DFT results

Calculations on a neutral P atom on As's site in bare (111)B face of GaAs reconstructed with 2×2 periodicity (1.66 nm² supercell) with ωB97M-V//r2SCAN+rVV10 (remark: r2SCAN+rVV10 missed its lab check) yield a segregation energy from the fifth atomic layer to an adatom's place (negative if favourable) of 0.24 eV, a segregation energy from the fifth atomic layer to the top atomic layer (a site that bears an adatom) (negative if favourable) of 0.05 eV, a segregation energy from the fifth atomic layer to the top atomic layer (a threefold site) (negative if favourable) of 0.17 eV and a segregation energy from the fifth atomic layer to the third atomic layer (negative if favourable) of -0.08 eV.